First-principles data

Compound & Symmetry & Theory & Formation energy [eV/atom] \\
\hline
ScZrRuZn & P4mm, no. 99 & DFT-r2SCAN & -0.5 \\
LaNiSb & P6_3/mmc, no. 194 & DFT-r2SCAN & -1.0 \\
Tl3MnBr6 & P-1, no. 2 & r2SCAN+U+rVV10 & -0.9 \\
Ca2Ni6SiC & R-3m & DFT-r2SCAN & -0.3 \\